PbSnOCl$_2$ in #59 by PBEsol => density 6.121 g/cm3, average nearest-neighbor distance 2.485 Å, lattice constant a 8.945 Å, cell parameter along the b axis 8.958 Å, cell length c 5.591 Å, mean Cl-site bond distance (CN = 4) 3.047 Å
Cr$_2$HF in #115 by PBE (remark: not the ground state) => density 4.803 g/cm3, average nearest-neighbor distance 1.843 Å, lattice constant a 2.856 Å, cell length c 5.256 Å, mean Cr-site bond distance (CN = 2) 1.730 Å